DFT results

optB86b-vdW gives the (10-11) face of hexagonal TiAg2 (#191) (thickness t = 11.1 Å) a density of states within about 0.2 eV of the Fermi level of 0.960 states/eV per atom.